DFT results

We ran harmonic transition-state theory on RPBE//rev-vdW-DF2 on dissociation of adsorbed Rh(hfac)(CO)<sub>2</sub> into adsorbed Rh(CF<sub>3</sub>C(O)CC(CF<sub>3</sub>)O)(CO)<sub>2</sub> and adsorbed H on Rh(111) carrying 5.7 preadsorbed CO per nm² (1.57 nm² cell, hfac: hexafluoroacetylacetonate) (remark: the barrier may be too high, as the path starts above the reactants' lowest state; may be too fast, as any rise to the separated fragments isn't counted; the reactant is unbound in this method, so this means little) and found that its log10 of the forward rate constant in s⁻¹ (200 °C) is 3.6, its log10 of the forward rate constant in s⁻¹ (300 °C) is 5.4 and its log10 of the forward rate constant in s⁻¹ (400 °C) is 6.6.
We ran harmonic transition-state theory on optB88-vdW//rev-vdW-DF2 on the reaction Al(CH3)3* + ZrF4* → Al(CH3)3F* + ZrF3* on Al-terminated D023-ZrAl3(110) (remark: the same calculation in rev-vdW-DF2 missed its lab check on barriers; the barrier may be too low, as DFT didn't follow the whole path) and found that its log10 of the forward rate constant in s⁻¹ (200 °C, per site at unit coverages) is -1.4, its log10 of the forward rate constant in s⁻¹ (300 °C, per site at unit coverages) is 1.3, its log10 of the forward rate constant in s⁻¹ (400 °C, per site at unit coverages) is 3.1 and its log10 of the backward rate constant in s⁻¹ (300 °C, per site at unit coverages) is 7.3.
When the reaction Hf(MeCp)(NH)* + H* → Hf(NH)* + MeCpH* on Hf/N-terminated HfN(100) (MeCpH: 1-methylcyclopentadiene) is calculated with harmonic transition-state theory on r2SCAN+rVV10//rev-vdW-DF2 (remark: the same calculation in rev-vdW-DF2 missed its lab check on barriers; the saddle is only one stage's, and another may be higher; a lower path, on which other bonds change too, may exist; DFT didn't follow the whole path), the log10 of the forward rate constant in s⁻¹ (200 °C, per site at unit coverages) is -13.6, the log10 of the forward rate constant in s⁻¹ (300 °C, per site at unit coverages) is -9.2, the log10 of the forward rate constant in s⁻¹ (400 °C, per site at unit coverages) is -6.1 and the log10 of the backward rate constant in s⁻¹ (300 °C, per site at unit coverages) is 7.8.
When the reaction Ru(hfac)2(CO)2* → Ru(hfac)2(CO)* + CO* on Ru(0001) precovered with 5.0 H per nm² (1.59 nm² cell, hfac: hexafluoroacetylacetonate) is calculated with harmonic transition-state theory on RPBE//rev-vdW-DF2 (remark: the search may have missed a lower arrangement of the layer; may be too fast, as any rise to the separated fragments isn't counted; the reactant is unbound in this method, so this means little), the log10 of the forward rate constant in s⁻¹ (200 °C) is 13.0, the log10 of the forward rate constant in s⁻¹ (300 °C) is 13.1 and the log10 of the forward rate constant in s⁻¹ (400 °C) is 13.1.
When HCOOH* → CHOH* + O* on Mo(110) precovered with 6.2 O/nm² (simulation cell of 1.12 nm² in the surface plane) is calculated with harmonic transition-state theory on RPBE//rev-vdW-DF2 (remark: the barrier may be too high, as the path starts above the reactants' lowest state), the log10 of the forward rate constant in s⁻¹ (200 °C) is 9.5, the log10 of the forward rate constant in s⁻¹ (300 °C) is 10.2 and the log10 of the forward rate constant in s⁻¹ (400 °C) is 10.6.
When the reaction Ru(PF3)2* → Ru(PF3)* + PF3* on Ru/Si-terminated CsCl-type RuSi(110) precovered with 6.2 P per nm² (simulation cell of 0.97 nm² in the surface plane) is calculated with harmonic transition-state theory on rev-vdW-DF2 (remark: this method missed its lab check on clean surfaces' barriers; the surface itself rearranges; the layer rearranges into a higher form than its reference, and a lower one may exist), the log10 of the forward rate constant in s⁻¹ (200 °C) is 1.4, the log10 of the forward rate constant in s⁻¹ (300 °C) is 3.6, the log10 of the forward rate constant in s⁻¹ (400 °C) is 5.1 and the log10 of the backward rate constant in s⁻¹ (300 °C, per site at unit coverages) is 5.3.
We ran harmonic transition-state theory on rev-vdW-DF2 on the reaction O2* → 2 O* on Si-terminated HfSi(210) (axes b < c < a) (remark: this method missed its lab check on barriers; it probably has a faster way to split; the saddle is mainly another motion than the bond's breaking) and found that its log10 of the forward rate constant in s⁻¹ (200 °C) is 11.9, its log10 of the forward rate constant in s⁻¹ (300 °C) is 12.0, its log10 of the forward rate constant in s⁻¹ (400 °C) is 12.1, its log10 of the backward rate constant in s⁻¹ (300 °C, per site at unit coverages) is -35.5 and its log10 of the reaction probability per collision from the gas (300 °C) is 0.0.
When the reaction NiCl2* + H* → NiCl* + HCl* on Ni/Si-terminated NiSi(010) (axes b < a < c) is calculated with harmonic transition-state theory on RPBE//rev-vdW-DF2 (remark: the surface itself rearranges), the log10 of the forward rate constant in s⁻¹ (200 °C, per site at unit coverages) is 2.5, the log10 of the forward rate constant in s⁻¹ (300 °C, per site at unit coverages) is 4.4, the log10 of the forward rate constant in s⁻¹ (400 °C, per site at unit coverages) is 5.8 and the log10 of the backward rate constant in s⁻¹ (300 °C, per site at unit coverages) is 11.0.
When the reaction Ru(CO)<sub>5</sub>* → Ru(CO)<sub>4</sub>* + CO* on Al-terminated RuAl(100) whose surface already holds 3.1 CH<sub>3</sub>CH(CH<sub>2</sub>)CH<sub>3</sub> per nm² (simulation cell of 1.61 nm² in the surface plane) is calculated with harmonic transition-state theory on r2SCAN+rVV10//rev-vdW-DF2 (remark: the same calculation in rev-vdW-DF2 missed its lab check on clean surfaces' barriers; may be too fast, as any rise to the separated fragments isn't counted), the log10 of the forward rate constant in s⁻¹ (200 °C) is 3.1, the log10 of the forward rate constant in s⁻¹ (300 °C) is 4.9, the log10 of the forward rate constant in s⁻¹ (400 °C) is 6.2 and the log10 of the reaction probability per collision from the gas (300 °C, if the layer doesn't block it) is 0.0.
When the surface step Ir(acac)3* → Ir(CH<sub>3</sub>C(O)CC(CH<sub>3</sub>)O)(acac)2* + H* on a slab of Ir(211) carrying 5.5 preadsorbed CO per nm² (1.82 nm² cell, acac: acetylacetonate) is calculated with harmonic transition-state theory on r2SCAN+rVV10//rev-vdW-DF2 (remark: the same calculation in rev-vdW-DF2 missed its lab check on clean surfaces' barriers; may be too fast, as any rise to the separated fragments isn't counted), the log10 of the forward rate constant in s⁻¹ (200 °C) is 10.6, the log10 of the forward rate constant in s⁻¹ (300 °C) is 11.1 and the log10 of the forward rate constant in s⁻¹ (400 °C) is 11.4.
We ran harmonic transition-state theory on r2SCAN+rVV10//rev-vdW-DF2 on Co(CO)<sub>4</sub>* → Co(CO)<sub>3</sub>* + CO* on the (100) face of CoSi, Co/Si-terminated, with 3.4 CO nm⁻² preadsorbed (simulation cell of 1.17 nm² in the surface plane) (remark: the same calculation in rev-vdW-DF2 missed its lab check on clean surfaces' barriers; it may split as it lands; only an estimate, as no saddle converged; the slab's lower magnetic state isn't used; may be too fast, as any rise to the separated fragments isn't counted) and found that its log10 of the forward rate constant in s⁻¹ (200 °C) is 11.3, its log10 of the forward rate constant in s⁻¹ (300 °C) is 11.7 and its log10 of the forward rate constant in s⁻¹ (400 °C) is 12.0.
When the reaction Al(CH3)2Cl* → Al(CH3)Cl* + CH3* on Al-terminated γ-TiAl(110) precovered with 8.8 Cl per nm² (simulation cell of 1.37 nm² in the surface plane) is calculated with harmonic transition-state theory on RPBE//rev-vdW-DF2 (remark: the surface itself rearranges; the layer rearranges into a lower form than its reference; an adsorbed state may be short-lived; the layer has a lower arrangement that the search missed; the barrier may be far too high, as the path may not begin at the reactant's lowest pose; the saddle has no imaginary mode on a rigid slab; counts from the reactant's rearranged layer; the top may be too high, as its layer is in a higher form than the reactant's; the search may have missed a lower arrangement of the layer; may include a further rebuilding of the surface; the layer is metastable; the saddle is mainly another motion than the bond's breaking; may be too fast, as any rise to the separated fragments isn't counted; the reactant is unbound in this method, so this means little), the log10 of the forward rate constant in s⁻¹ (200 °C) is -26.5, the log10 of the forward rate constant in s⁻¹ (300 °C) is -20.2 and the log10 of the forward rate constant in s⁻¹ (400 °C) is -15.8.